First-principles data

[PET-OMAD-S (machine-learned potential)] tetragonal CsMg₄As₃ (P4/mmm): cell volume per atom = 26.2 Å³ per atom
[SevenNet-l3i5 (machine-learned potential)] trigonal Mn₆N (P-31m), biaxial ε_∥ = +0.8%, (0001) plane: cell volume per atom = 10.6 Å³ per atom
[rVV10] Ti3S5Se (P3m1): cell volume per atom = 20.1 Å³ per atom
[MACE-MPA-0 (machine-learned potential)] tetragonal AgBSnO₄ (I-4): cell volume per atom = 13.9 Å³ per atom